DFT results

| Formula | Symmetry | Case | Method | Remark | Result | experiment |
|---|---|---|---|---|---|---|
| Mn3NiO16V8 | Cm | - | PBE+U | - | formation enthalpy -2.4 eV atom⁻¹ | - |
| Hf2NiPtSn2 | R3m | - | MACE-MPA-0 (machine-learned potential) | - | min. optical phonon freq. at Γ (imag. as negative) 82.31 cm^-1 | - |
| Nb2W | P-3m1 | (0001) biaxial strain, ε = +0.5% | LDA | doubtful | Fermi-surface average of vF 4.806 10⁵ m/s | - |
| BeAl2O4 | Pnma | - | PBE | - | formation enthalpy -3.0 eV atom⁻¹ | formation enthalpy -2280 kJ/mol (298 K) |
| BiC2Ta | R3m | - | MACE-MPA-0+D3(BJ) (machine-learned potential) | doubtful: it relaxed to a cell whose proportions differ from the given one's by over 8% | formation enthalpy 0.7 eV atom⁻¹ | - |
| GdHgMgPt | F-43m | lattice parameters set to GdPtHgCd values | PBEsol | - | DOS within ~0.2 eV of EF 0.630 states/eV per atom; Fermi-surface average of vF 6.511 10⁵ m/s; spin polarisation of the electronic states near the Fermi level -6.42 %; maximum spin magnetic moment on a single atom 6.982 Bohr magnetons | - |
| MgCd2ZnTe4 | Cm | +1% biaxial strain in the (001) plane | PBE | - | strain energy 0.969 meV/atom; half-trace of the in-plane stress tensor (compression negative) 0.491 GPa | - |
| cubic perovskite NbO3Sr | Pm-3m | (001) biaxial strain, ε = +1% | WC | - | computed band gap Eg 0.0 eV | - |